First-principles data

Formula  Space group  Case  Method  Remark  Result
PtNi5  Cmmm  +2% uniaxial strain along [001]  PBE  -  density of states within about 0.2 eV of the Fermi level 1.654 states/eV per atom; spin polarisation near the Fermi level -75.44 %; largest spin moment on one atom 0.687 μB; energy relative to the unstrained cell 2.278 meV/atom; uniaxial stress, positive in tension 3.322 GPa
IrCuAl2  P4/mmm  -  PBEsol  -  density of states within about 0.2 eV of the Fermi level 0.266 states/eV per atom; mean Fermi velocity 7.158 10⁵ m/s; shear modulus (Hill average) 82.59 GPa; Young's modulus (Hill average) 215.0 GPa; elastic constant C11 266.7 GPa; elastic constant C12 134.5 GPa
Sr2CuO2Br2  I4/mmm  +0.75% uniaxial strain along [001]  rev-vdW-DF2+U  -  density of states within about 0.2 eV of the Fermi level 0.119 states/eV per atom
Pt5TlPb  P4/mmm  -  PBEsol  -  density of states within about 0.2 eV of the Fermi level 0.459 states/eV per atom
BaSrW2O6  Fm-3m  -  PBEsol  -  density of states within about 0.2 eV of the Fermi level 0.312 states/eV per atom
TlSe  P63/mmc  started as wurtzite  PBE  -  density of states within about 0.2 eV of the Fermi level 0.526 states/eV per atom; mean Fermi velocity 5.391 10⁵ m/s; energy relative to the I4/mcm structure 57.60 meV/atom
B2 WMo  -  -  WC  -  density of states within about 0.2 eV of the Fermi level 0.527 states/eV per atom; mean Fermi velocity 6.310 10⁵ m/s
RhCo3  R-3m  -  vdW-DF-cx  -  density of states within about 0.2 eV of the Fermi level 1.395 states/eV per atom; mean Fermi velocity 2.764 10⁵ m/s; spin polarisation near the Fermi level -29.95 %; largest spin moment on one atom 1.644 μB
PdCoSi2  Pmc2_1  -  PBE  -  density of states within about 0.2 eV of the Fermi level 0.296 states/eV per atom
VTiCN  P4/mmm  -  PBE  -  density of states within about 0.2 eV of the Fermi level 0.561 states/eV per atom; mean Fermi velocity 4.673 10⁵ m/s
Na3Au  Fm-3m  -  r2SCAN  -  density of states within about 0.2 eV of the Fermi level 0.275 states/eV per atom; mean Fermi velocity 8.271 10⁵ m/s
Sr2NbTiO6  P4/mmm  +1.5% biaxial strain in the (001) plane  r2SCAN  -  density of states within about 0.2 eV of the Fermi level 0.212 states/eV per atom; energy relative to the unstrained cell 7.104 meV/atom; mean in-plane stress, positive in tension 5.750 GPa
Hf2Ti3CN4  R3m  +1.5% shear strain between [0001] and [1-100]  revTPSS  -  density of states within about 0.2 eV of the Fermi level 0.346 states/eV per atom
MnFe2Si  Fm-3m  -  PBEsol  -  density of states within about 0.2 eV of the Fermi level 1.003 states/eV per atom; mean Fermi velocity 1.307 10⁵ m/s; spin polarisation near the Fermi level 98.06 %; largest spin moment on one atom 2.430 μB; Drude plasma energy (mean over directions) 2.659 eV; resistivity times mean free path, ρλ (mean over directions) 12.15 10⁻¹⁶ Ω m²
Co2GaSn  P4/mmm  -  PBEsol  doubtful: the average over energy may be far from the value at the Fermi level itself, and can even change the other way  density of states within about 0.2 eV of the Fermi level 0.467 states/eV per atom; spin polarisation near the Fermi level 13.23 %
AgBi2  R-3m  on the lattice of AgIn2  PBE  -  density of states within about 0.2 eV of the Fermi level 0.407 states/eV per atom; mean Fermi velocity 12.15 10⁵ m/s; Drude plasma energy (mean over directions) 9.056 eV; Drude plasma energy (in the basal plane) 9.790 eV; Drude plasma energy (along c) 7.373 eV; resistivity times mean free path, ρλ (mean over directions) 7.943 10⁻¹⁶ Ω m²
Pb2In  I4/mmm  -  PBE+D3(BJ)  -  density of states within about 0.2 eV of the Fermi level 0.535 states/eV per atom; mean Fermi velocity 12.30 10⁵ m/s; elastic constant C11 37.87 GPa; elastic constant C12 45.02 GPa; elastic constant C13 38.78 GPa; elastic constant C33 61.46 GPa
hcp Pt  P63/mmc  -  PBE  -  density of states within about 0.2 eV of the Fermi level 1.948 states/eV per atom; mean Fermi velocity 3.645 10⁵ m/s
tetragonal lanthanum carbide  I4/mmm  +1.6% uniaxial strain along [001]  PBE  -  density of states within about 0.2 eV of the Fermi level 0.361 states/eV per atom; mean Fermi velocity 6.945 10⁵ m/s; energy relative to the unstrained cell 4.287 meV/atom; uniaxial stress, positive in tension 4.800 GPa
ZnRuP2  R3m  +2.4% biaxial strain in the (0001) plane  AM05  -  density of states within about 0.2 eV of the Fermi level 0.821 states/eV per atom; mean Fermi velocity 3.304 10⁵ m/s
cubic SrNbO3  -  -  LDA  -  density of states within about 0.2 eV of the Fermi level 0.234 states/eV per atom
AgPbAs  P4_2/mmc  -  r2SCAN  -  density of states within about 0.2 eV of the Fermi level 0.207 states/eV per atom
Zr4PtZn  C2/m  -  WC  -  density of states within about 0.2 eV of the Fermi level 0.700 states/eV per atom
A15 Mo3Al  -  +2.4% biaxial strain in the (001) plane, other dimensions held  PBE  -  density of states within about 0.2 eV of the Fermi level 0.489 states/eV per atom
Cd5SeTe4  I4/mmm  -2% uniaxial strain along [110]  LDA  -  density of states within about 0.2 eV of the Fermi level 0.418 states/eV per atom
titanium disulphide  P-3m1  -  LDA  -  density of states within about 0.2 eV of the Fermi level 0.211 states/eV per atom; mean Fermi velocity 3.944 10⁵ m/s
gold  -  -  PW91  -  density of states within about 0.2 eV of the Fermi level 0.281 states/eV per atom; mean Fermi velocity 13.50 10⁵ m/s
VW  Cmmm  -1.5% biaxial strain in the (001) plane  PBE  -  density of states within about 0.2 eV of the Fermi level 0.904 states/eV per atom; mean Fermi velocity 4.907 10⁵ m/s; energy relative to the unstrained cell 8.047 meV/atom; mean in-plane stress, positive in tension -5.532 GPa
PbGe2C  P3m1  at 2 GPa  LDA  -  density of states within about 0.2 eV of the Fermi level 0.452 states/eV per atom
Ge2SbGaTe5  P3m1  -1.5% biaxial strain in the (0001) plane  rev-vdW-DF2  -  density of states within about 0.2 eV of the Fermi level 0.338 states/eV per atom; energy relative to the unstrained cell 3.148 meV/atom; mean in-plane stress, positive in tension -1.042 GPa
NbAlN2  P-3m1  +1.2% biaxial strain in the (0001) plane  LDA  -  density of states within about 0.2 eV of the Fermi level 0.269 states/eV per atom; energy relative to the unstrained cell 5.458 meV/atom; mean in-plane stress, positive in tension 7.744 GPa
HfTiVN3  I4mm  +2.4% biaxial strain in the (001) plane  LAK  -  density of states within about 0.2 eV of the Fermi level 0.558 states/eV per atom